At the HSE level, a Si dangling bond (backed by three Si, a centre of the Pb family) with added S near the interface of SiO2 on (001)-oriented Si (structure model 3) (0.9 Å on the silicon side of interface no. 1) (remark: one site in one model; a lower structure may be missing; the passivant also bonds to other atoms; its rebonding leaves an atom further out short of a bond; this method missed its lab check) shows a transition level above valence band of Si (+1/0) of 0.25 eV.

At the HSE level, N replacing Si near the interface of Si4O5N2 on Si(001) (2.1 Å on the silicon side of interface no. 1) (remark: one site in one model; includes a wider rearrangement of the stack; this method missed its lab check) shows a transition level above valence band of Si (+1/0) of 0.98 eV and a transition level above valence band of Si (0/-1) of 1.13 eV.

According to HISS, a vacant O site near the interface of the HfO2/SiO2 stack on the (110) face of Si (Si-coordinated site (CN = 2) in a-SiO2, d = 0.2 Å from interface 1, upper Si(110) face in contact with SiO2) (remark: one site in one model; one charge is only metastable; the same calculation in HSE06 missed its lab check) has a transition level above valence band of Si (+1/0) of -2.38 eV and a transition level above valence band of Si (0/-1) of 3.38 eV.